Compound; Case; Functional; Remark; Lower end of the band's harmonic frequency range [cm-1]; Highest harmonic normal-mode frequency within the band [cm-1]
clean Si(001)-2×1; band of the bend of GeH bonded to three Si (2 modes per cell) at the reacting site after the step AsH3(g) → AsH2* + H* (at neighbouring atoms of two dimers in one row (bare Si and bare Ge)), 2.4 nm² cell; r2SCAN+rVV10; the product may have lower forms; 545; 564
a-SiO2 terminated by OH at an areal density of 4.1 nm⁻²; "band of the bend of OH bonded to Si (mixed with the Si-O stretch of OH bonded to Si; the lower in wavenumber of 2 such; 2 modes per cell) at the reacting site before the step O-H* + O-HfCl3* → (O)2HfCl2* + HCl (earlier: HfCl4 binds at O-H and loses Cl as HCl), supercell cross-section 1.5 nm²"; r2SCAN+rVV10; "such values missed their lab check in r2SCAN+rVV10; one small patch, and a learned potential made the glass"; 871; 878